Computed values

non-crystalline SiO$_2$ with F, in reconstructed form, one impact of a neutral 25 eV Xe atom, 0° incidence (along the normal), aimed 0.1 Å from the top Si atom, passing an F 0.8 Å above the top at 0.89 Å and an Si 0.4 Å below the top at 0.10 Å, slab temperature 0 K | r2SCAN+rVV10 on r2SCAN geometries (remark: not checked against measurements; one trajectory, not a mean; a learned potential made the glass) | E(relaxed slab) + E(departed species at rest) − E(initial slab) − E(free projectile) 5.26 eV